When randomly placed Mo vacancies in Mo3Si (space group Pm-3n) (12.0 per 100 lattice sites, or 16% of the Mo sites, atoms at rest, averaged over directions) is calculated with PBEsol + Kubo-Greenwood (remark: not checked against measurements), the ρ0 is 132 μΩ cm and the specific residual resistivity of the defects ρ0/c is 11 μΩ cm per % of sites.

When SiGe (F-43m) with Al on 0.926% of the Ge sites (2.2×10²⁰ cm⁻³) (ordered alloy, periodic array of neutral dopants, at the undoped r2SCAN lattice, no spin-orbit coupling) is calculated with r²SCAN (remark: not checked against measurements), the EV − EF (undoped host with the same number of holes in jellium) is 0.137 eV.

We ran optB88-vdW//rev-vdW-DF2 on C6H6-covered Ru(10-15) (lateral cell area: 1.69 nm²) (remark: not checked against measurements; a forced packing, past saturation) and found that its mean adsorption energy per adsorbate at 3.0 per nm² (negative values mean binding) is -1.54 eV.

When an isolated neutral Sc–Zn atom pair (for the lowest-energy unrestricted determinant found) is calculated with scalar-relativistic r2SCAN, the ⟨S²⟩ at 1.8 Å is 3.76, the ⟨S²⟩ at 2 Å is 3.76, the ⟨S²⟩ at 2.2 Å is 3.76, the ⟨S²⟩ at 2.4 Å is 3.76 and the ⟨S²⟩ at 2.6 Å is 3.76.

We ran r²SCAN on an O atom (bonded to 1 Ga and 3 Zn; 2.93 Å from the defect) at an O vacancy (charge 0; the missing O was bonded to 2 Ga and 2 Zn; nearest metals Ga at 1.5 Å, Zn at 1.8 Å, Zn at 1.9 Å, Ga at 2.4 Å and Zn at 3.5 Å) in melt-quenched amorphous InGaZnO4 (quench rate 3 K/ps) (remark: not checked against measurements; a learned potential made the glass; with the core hole its sign may differ) and found that its initial-state contribution to the O 1s binding energy shift from the average over O atoms in the defect-free film is 0.20 eV and its initial-state oxygen 1s core-electron binding energy minus that of the same atom without the defect is -0.15 eV.

We ran HSE06 on H_i in a-In-Ga-Zn-O (In:Ga:Zn = 3:1:2) (28 sampled electron trap sites, EF at the CBM) (remark: a learned potential made the glass) and found that its fraction of sites with thermodynamically stable charge state +1 is 100 %.

We ran r2SCAN+SOC + Boltzmann transport on Ca2Pd3Ge (space group R-3m, #166) (remark: the same calculation in r2SCAN missed its lab check) and found that its ρa(673 K), phonon-limited is 42.3 μΩ cm, its phonon-limited electrical resistivity along c at 673 K is 21.5 μΩ cm and its directionally averaged electron-phonon resistivity at 673 K is 32.0 μΩ cm.

When PH3 on clean Mo(110) (undissociated, 0.89 molecules/nm²) is calculated with r2SCAN+rVV10 (remark: at best metastable, as a reacted form is lower in r2SCAN+rVV10), the shortest P-Mo bond length between adsorbate and surface is 2.86 Å, the shortest H-Mo bond length between adsorbate and surface is 2.11 Å and the largest change in d(P–H) from the free to the adsorbed molecule is 0.086 Å.

When Hf0.5Zr0.5O2:Y,Sc (P21/c monoclinic), Y on 3.12% and Sc on 3.12% of cation sites, compensating vacancies on 1.56% of O sites (stress-free, Hf15Zr15YScO63 SQS supercell, one configuration) is calculated with r²SCAN (remark: not checked against measurements), the shortest edge length of the pseudo-cubic unit cell is 5.148 Å, the second-longest pseudocubic lattice parameter is 5.211 Å and the longest pseudocubic lattice constant is 5.310 Å.

We ran r2SCAN+rVV10 on nickel adatom on free-standing single-layer 1T-SnS2 (remark: not checked against measurements) and found that its binding energy of the free neutral atom to the sheet (positive if bound) is 4.38 eV.

We ran HSE06-D3(BJ)//r2SCAN+rVV10 on the etch step *HfF5 + HCl(g) → *HfF5-Cl + H (on 1 O) (HCl splitting its H-Cl bond) on amorphous HfO2 with 6.7 F per nm² (at a site where one Hf atom starts bonded to F at 1.89, F at 2.06, F at 2.09, F at 2.15, F at 2.16, O at 1.96 Å, 1.19 nm² cell) (remark: not checked against measurements; one patch of a glass that a learned potential made; one site of one small amorphous model; the surface is metastable, as it has a lower form) and found that its E_ads before reaction (negative = bound) is -0.42 eV and its ΔE from the separated reactants to the product is -0.31 eV.

When gaseous BI (name: boron monoiodide) is calculated with ωB97M-V without VV10//ωB97X-D3(BJ), the net dipole moment is 1.33 D.